Computed values

Compound; Space group; Case; Method; Result; experiment
GaN3ScY; No. 156; at the lattice parameters of YScInN3; GW (G0W0 from PBE); calculated VBM–CBM gap 1.73 eV; -
anatase titanium(IV) oxide; No. 141; +0.5% biaxial strain parallel to (110); RPBE; "E_strained − E_unstrained 0.391 meV per atom; ⟨σ∥⟩ (tension positive) 1.006 GPa"; -
Ta2WGe6; C222; -4.5% uniaxial strain along [100]; PBE; cell volume per atom 15.7 Å³ per atom; -
Co3P2Sc; No. 191; shear strain of +2.4% between the [1-100] and [0001] directions; PET-OMat-S (machine-learned potential); "E_strained − E_unstrained 1.732 meV per atom; σ_shear 1.812 GPa"; -
SnPb4Ge5; Imm2; -; PET-OMat-S (machine-learned potential); "Hill-averaged shear modulus GH 21.65 GPa; Hill Young's modulus EH 54.65 GPa; Hill-averaged Poisson ratio 0.262; longitudinal sound speed in the polycrystalline material 3.177 km/s; transverse wave speed cT in a polycrystalline solid 1.804 km/s; Debye characteristic temperature from elastic data 186.7 K"; -
GeSiV; No. 107; -; PBE; cell volume per atom 13.9 Å³ per atom; -
C4Ge3Si7; No. 44; -2.4% biaxial strain parallel to (001); MACE-MPA-0 (machine-learned potential); cell volume per atom 13.8 Å³ per atom; -
BaBiMnP; No. 139; -; HSE06; net magnetic moment μ 0.00 μB/atom; -
InP (indium monophosphide); -; -; HSE06@PBE; calculated smallest valence-to-conduction band gap at the same k-point 1.255 eV; band gap 1.3 eV (p-type)
O6Pb2SnZr; No. 107; +0.5% biaxial strain parallel to (001); LDA; calculated VBM–CBM gap 2.30 eV; -
Co4GeNi4Si3; No. 6; -; PET-OMat-S (machine-learned potential); lowest zone-centre optic mode frequency (negative when imaginary) 117.9 cm-1; -
BiBrCa2; No. 187; -; HSEsol; calculated smallest valence-to-conduction band gap at the same k-point 0.345 eV; -